gahnite (zinc aluminate) | PBEsol (remark: doubtful: it includes the strain energy of another functional's geometry) | formation enthalpy: -2.67 eV/atom [measured: formation enthalpy -2067 kJ/mol (cubic)]
RuFeNiAl in F-43m, #216 | PET-OMat-S (machine-learned potential) | formation enthalpy: -0.30 eV/atom
ZnSiO3 (zinc metasilicate) in Ibam, #72 | PBE (remark: doubtful: it includes the strain energy of another functional's geometry) | formation enthalpy: -2.21 eV/atom [measured: ZnSiO3 (phase not stated): formation enthalpy -1262 kJ/mol]
orthorhombic magnesium silicon nitride in Pna2_1, #33 | PBE+D3(BJ) | formation enthalpy: -1.44 eV/atom
TiSiO4 in Cmmm | r2SCAN (remark: doubtful: it includes the strain energy of another functional's geometry) | formation enthalpy: -2.98 eV/atom
Ga2PAs in R3m | PBE | formation enthalpy: -0.38 eV/atom
Sc4GaN5 in R-3m, #166 | PBE (remark: doubtful: it includes the strain energy of another functional's geometry) | formation enthalpy: -1.56 eV/atom
ZrMoSi4 in Cmme | LAK (remark: doubtful: it includes the strain energy of another functional's geometry) | formation enthalpy: -0.24 eV/atom
TiNb4Ru5 in P4/mmm, #123 | PET-OMAD-S (machine-learned potential) | formation enthalpy: -0.29 eV/atom
V3Fe3Co2 in P-4m2, #115 | LDA (remark: doubtful: it includes the strain energy of another functional's geometry) | formation enthalpy: -0.09 eV/atom
IrNiCuAl in P4mm | PBE (remark: doubtful: it includes the strain energy of another functional's geometry) | formation enthalpy: -0.16 eV/atom
Mn3AlC in Pm-3m, #221 | SevenNet-l3i5 (machine-learned potential) | formation enthalpy: -0.27 eV/atom
Zr2PtCu in P4/mmm | PBEsol | formation enthalpy: -0.55 eV/atom
InGaAlSb3 in Imm2, #44 | LDA (remark: doubtful: it includes the strain energy of another functional's geometry) | formation enthalpy: -0.11 eV/atom
YScInN3 in C2/m | PET-MAD-S 1.6 (machine-learned potential) | formation enthalpy: -1.37 eV/atom
Hf2ZrGeO8 in Pmm2, #25 | SevenNet-0 (machine-learned potential) | formation enthalpy: -2.89 eV/atom